{"compound": "Na₃Li₃Bi₂", "space_group": "P6̄m2", "method": "DFT (PBE)", "bulk elastic modulus [GPa]": 21}